Task: estimate the PBE0 result for monoclinic Al2SSe2 (Cc) (on the lattice of Ga2SSe2).
Answer: computed band gap 4.37 eV

Task: estimate the OFR2 result for tetragonal InAgZr2 (P4/mmm).
Answer: E_f -0.23 eV per atom